Fe5Co3NiPd (Cm) by DFT (PBEsol) => total magnetic moment per atom 1.98 μB/atom